Calculated properties

Within LAK on r2SCAN geometries, an O atom (bonded to 2 Ga and 1 Zn; 2.76 Å from the defect) at an O vacancy holding one H (charge +1; as H on metal; the missing O was bonded to 1 Ga and 2 Zn; nearest metals Ga at 1.6 Å, Zn at 2.0 Å, Zn at 2.1 Å, Zn at 3.4 Å and Ga at 3.6 Å) in amorphous InGaZnO4 of low density (5.24 g/cm³) (remark: such values missed their lab check; a learned potential made the glass) is found to have a quadrupole coupling C_Q of ¹⁷O of 4.91 MHz.